Calculations on TaNbAs3P in Cm with GGA-PBE yield an average distance between Nb and its 9 nearest neighbours of 2.723 angstrom and an average distance between Ta and its 9 nearest neighbours of 2.721 angstrom.